We ran MACE-MPA-0 (machine-learned potential) on GaAgOS (R3m, No. 160) and found that its min. optical phonon freq. at Γ (imag. as negative) is -72.57 1/cm.